{"compound": "orthorhombic Ta₆Sn₅", "space_group": "Immm, no. 71", "method": "the learned potential PET-MAD, at its own relaxed structure and not DFT's", "volume in a learned potential, at its own relaxed structure [Å³ per atom]": 19.81, "formation energy in a learned potential, at its own relaxed structures [eV per atom]": -0.032, "energy above rivals in a learned potential, at its own relaxed structures [meV per atom]": 26}
{"compound": "Ruddlesden-Popper Sr2TiO4", "space_group": "I4/mmm", "method": "the RPA on formation and cohesion (on r2SCAN's orbitals)", "cohesive energy by the RPA [eV per atom]": 5.82}
{"compound": "monoclinic ZnSn₂SiO₅", "space_group": "P2₁/c, no. 14", "method": "r2SCAN+rVV10", "formation energy [eV per atom]": -2.0}
{"compound": "orthorhombic La₂Th₃", "space_group": "Immm, no. 71", "system": "(015) face", "method": "r2SCAN+rVV10", "surface energy [J/m²]": 1.1}